Compound, Space group, Theory, Bulk modulus [GPa]
ReTa₃B₄, "Immm, orthorhombic", PBE, 270
InZr, "P4/mmm, tetragonal", r2SCAN, 101